Compound	Case	Functional	Remark	Core-level O 1s binding-energy shift (relative to O bonded to O in gaseous O3) [eV]
α-cristobalite SiO2(101) with 4.9 single silanols per nm²	O atom (in C3H9O4Si; bonded to H and O; donating an H bond to O) of the adsorbed product of the step O-SiHMe(OEt)* + O3 → O-SiMe(OEt)(OOOH)* (earlier: SiHMe(OEt)2 binds at O-H and loses OEt as EtOH), coverage 0.61 per nm²	PBEsol ΔSCF on r²SCAN+rVV10 geometries	not checked against measurements; the product may have lower forms; less sure, as electrons probably drifted into a level that the hole pulls down	-2.15